Simulation summary

Formula, Space group, expt., Functional, Unit-cell parameter a [Å]
Pr1 Pt2, Fd-3m, a = 7.709 Å, HSE06+D3, 7.650
bcc rubidium, -, a = 5.7 Å (bcc), revPBE, 5.831